Computed values

Calculations on Fe17 Ga8 Ta7 [I4mm] (double counting: fixed, bands: r2scan, kelvin: 600) with r2SCAN+DMFT at 600 K with a fixed double counting, paramagnetic, with an assumed rate for phonons (remark: sensitive to the assumed scattering) yield a paramagnetic DMFT Seebeck coefficient at 600 K of -86 uV/K. Calculations on V7Fe17Ga4Al4 [I4/mmm] (double counting: fixed, bands: r2scan, kelvin: 600) with r2SCAN+DMFT at 600 K with a fixed double counting, paramagnetic, with an assumed rate for phonons (remark: sensitive to the assumed scattering) yield a paramagnetic DMFT Seebeck coefficient at 600 K of -79 uV/K. Calculations on Al5 Fe1 Mn4 Si5 [I4mm] (double counting: fixed, bands: r2scan, kelvin: 600) with r2SCAN+DMFT at 600 K with a fixed double counting, paramagnetic, with an assumed rate for phonons (remark: sensitive to the assumed scattering) yield a paramagnetic DMFT Seebeck coefficient at 600 K of -116 uV/K.